A surface Si atom (bonded to Si and 2 Ge, and to F of the adsorbate; 0.5 Å below the adsorbate-free surface's top heavy atom; one of 2 alike) beside reacted ClF3 (split into Cl (on Ge) and 3 × F (on Si)) on bare Si0.5Ge0.5(100), with buckled dimers (p(2×2)) (coverage 0.82 per nm²) was studied in r2SCAN+rVV10 (remark: one random arrangement of the alloy; other products may be lower), where its bond length Si-Si equals 2.35 Å, its shortest bond length Si-Ge equals 2.40 Å, its longest bond length Si-Ge equals 2.45 Å and its bond length Si-F (to the adsorbate) equals 1.60 Å.
Within r2SCAN+rVV10, a surface Si atom (bonded to 3 Si, and to S of the adsorbate; level with the adsorbate-free surface's top heavy atom) beside reacted atomic S (turned into SH (with H from the slab, on Si)) on Si(111) with a full monolayer of H, one bound to each top Si atom (coverage 0.87 per nm²) (remark: other products may be lower) is found to have a bond length Si-Si of 2.35 Å and a bond length Si-S (to the adsorbate) of 2.16 Å.